DFT results

We ran GFN1-xTB (tight binding) on Bi4SeTe5 (R-3m) (+1.6% uniaxial strain along [1-100]) and found that its volume is 29.4 Å³/atom.